Simulation summary

When monoclinic Ba3 In2 Se6 [C2/c] is calculated with r²SCAN+rVV10 shifted to the HSE06 gap, the refractive index at 589 nm (at 10° from c) is 2.52, the refractive index at 589 nm (along b) is 2.61 and the refractive index at 589 nm (at 10° from a) is 2.61. We ran r²SCAN shifted to the HSE06 gap on tetragonal Cs1 Li1 Mn1 S2 [I-4m2] and found that its refractive index at 589 nm (across c) is 2.14 and its refractive index at 589 nm (along c) is 2.01. When trigonal O6 Te1 Yb2 [P321] is calculated with r²SCAN shifted to the HSE06 gap, the refractive index at 589 nm (across c) is 1.83 and the refractive index at 589 nm (along c) is 1.81. We ran r²SCAN+rVV10 shifted to the HSE06 gap on CdSn2O2Br2 [C2/m] and found that its refractive index at 589 nm (perpendicular to the ab plane) is 2.26, its refractive index at 589 nm (along b) is 2.36 and its refractive index at 589 nm (along a) is 2.48. When Ba2BiAt [R-3m] is calculated with r²SCAN shifted to the HSE06 gap+SOC, the refractive index at 589 nm (across c) is 2.70 and the refractive index at 589 nm (along c) is 3.06. When orthorhombic Ca1 Cl5 K2 Na1 [Cmc21] is calculated with r²SCAN+rVV10 shifted to the HSE06 gap, the refractive index at 589 nm (along a) is 1.62, the refractive index at 589 nm (along b) is 1.63 and the refractive index at 589 nm (along c) is 1.61. We ran r²SCAN shifted to the HSE06 gap on orthorhombic Bi6 Cr2 O15 [Ccc2] and found that its refractive index at 589 nm (along a) is 2.28, its refractive index at 589 nm (along b) is 2.34 and its refractive index at 589 nm (along c) is 2.35. We ran r²SCAN+rVV10 shifted to the HSE06 gap on Rb2Li2TeSe [P4mm] and found that its refractive index at 589 nm (across c) is 2.15 and its refractive index at 589 nm (along c) is 2.16.